Computed values

Formula & System & Theory & Remark & Result \\
\hline
V_O defect in the interface region of a-HfO₂ on a-InGaZn₄O₇ & a-InGaZn₄O₇ side of interface 1, d = 0.6 Å & r²SCAN & one site in one model; one charge is only metastable; the defect moves or rebonds away from this site; a lower state of another sort isn't counted; a lower structure may be missing; the same calculation in HSE06 missed its lab check & defect level (+2/+1) above E_V of a-InGaZn₄O₇ 2.68 eV \\
defect complex of an oxygen vacancy and an added nitrogen atom near the a-Al₂O₃/a-InGaZn₄O₇ heterointerface & a-InGaZn₄O₇ side of interface 1, d = 1.0 Å & TASK & one site in one model; a metastable level in HSE06; the glass itself may hold the carrier; includes a wider rearrangement of the stack; the same calculation in HSE06 missed its lab check & defect level (+3/+2) above E_V of a-InGaZn₄O₇ 0.47 eV \\